{"formula": "tetragonal MnCo₃Pt₂Ni₂", "sg": "P4̄m2", "xc": "r²SCAN", "magnetic moment per atom [μ_B/atom]": 1.44}